Computed values

According to r²SCAN, CaCdC2O6 (P21/c, no. 14) (remark: doubtful: the cell and its end members may not have kept one structure) has an energy relative to the composition-weighted average of CaCO3 and CdCO3 in their Pnma forms of -2.737 meV/atom.
According to PBE+D3(BJ), a sheet of Sc2Te3 (R-3m) (1 layer) has a conduction band minimum below the vacuum level of 4.76 eV.